At the r2SCAN level, neutral antisite zirconium on the antimony sublattice in Sc$_3$ZrSb$_2$ (space group P-4m2, tetragonal) (24-atom simulation cell) shows a mean outward shift of the defect site's first shell of neighbours of -0.036 Å and a largest shift of a host atom of 0.117 Å.